| crystal | space group | system | theory | remark | result |
|---|---|---|---|---|---|
| ordered TiGa0.5Al0.5 | Pmmm, No. 47 | - | r²SCAN | - | DOS within ~0.2 eV of E_F 0.708 states/eV per atom; polycrystalline shear modulus in the Voigt-Reuss-Hill approximation 81.25 GPa; polycrystalline Young's modulus (Hill) 200.2 GPa |
| (10-10) ThNiIn surface | P-62m, No. 189 | 6.3 Å slab | r²SCAN | - | work function 2.99 eV |
| (001) BaPtGe surface | P2_13, No. 198 | 13.7 Å slab | SCAN | doubtful: it includes the strain energy of another functional's geometry | surface energy γ 0.99 J/m^2 |
| WMoSe2Te2 | P3m1 | Ta substituting for W, under +2.25% of biaxial strain in the (0001) plane, 1 in 4 | PET-OMAD-S (machine-learned potential) | doubtful: it includes the strain energy of another functional's geometry | substitution energy -1.17 eV |
| (110) IrCuAl2 surface | P4/mmm, No. 123 | 12.6 Å slab | LDA (VWN) | doubtful | DOS within ~0.2 eV of E_F 0.360 states/eV per atom |
| In2Te3 | R-3m, No. 166 | Bi incorporated on the Te sublattice (Bi_Te) (6-fold site), on 1 of 21 sublattice sites | PBE+D3(BJ) | - | DOS within ~0.4 eV of E_F 0.363 states/eV per atom |
| (0001) TaNb2Ru9 surface | P-3m1, No. 164 | 20.0 Å slab | GGA-PBEsol | - | mean nearest-neighbor separation 2.666 Å; separation of the film's two opposite outermost atomic planes 17.66 Å; shortest interatomic contact 2.594 Å |
| Zr4CN3 | R-3m | neutral C vacancy, 32-atom cell | GGA-PBEsol | - | DOS within ~0.4 eV of E_F 0.308 states/eV per atom |